First-principles data

| Crystal | Space group | System | Theory | Remark | Result |
|---|---|---|---|---|---|
| NbRu3O8 | R-3 | -3.6% uniaxial deformation along [1-100], cell otherwise fixed | MACE-MPA-0 (machine-learned potential) | - | energy relative to the unstrained structure 17.56 meV/atom; σ (uniaxial, tension positive) -15.56 GPa |
| BaSrTi2O6 (BST 50/50) | Cm | +3% shear deformation between [100] and [010] | rigid-ion Morse (force field) | doubtful | energy relative to the unstrained structure 1.883 meV/atom; shear component of the stress tensor 1.619 GPa |
| Ag2CuSn | Pmm2 | +3% shear deformation between [001] and [100] | PET-OMAD-S (machine-learned potential) | - | energy relative to the unstrained structure 1.709 meV/atom; shear component of the stress tensor 1.051 GPa |
| HfNbSi2O8 | P2 | under uniaxial strain of -3.6% in the [100] direction | DFT-PBE | - | energy relative to the unstrained structure 6.898 meV/atom; σ (uniaxial, tension positive) -5.397 GPa |
| BaSrZr2O6 | Amm2 | +4.5% shear deformation between [010] and [001] | SevenNet-l3i5+D3(BJ) (machine-learned potential) | - | energy relative to the unstrained structure 6.653 meV/atom; shear component of the stress tensor 3.216 GPa |
| CuCd | Pm-3m | (001) biaxial strain, ε = +0.5% | PET-OMat-S (machine-learned potential) | - | energy relative to the unstrained structure 0.094 meV/atom; average in-plane normal stress (+ tensile, − compressive) 0.185 GPa |
| rock salt potassium fluoride | - | (111) biaxial strain, ε = +1.2% | MACE-MPA-0 (machine-learned potential) | - | energy relative to the unstrained structure 0.937 meV/atom; average in-plane normal stress (+ tensile, − compressive) 0.620 GPa |
| HfZrS2Se2 | P-3m1 | +2% uniaxial strain along [1-100] | MACE-MPA-0+D3(BJ) (machine-learned potential) | - | energy relative to the unstrained structure 3.400 meV/atom; σ (uniaxial, tension positive) 2.291 GPa |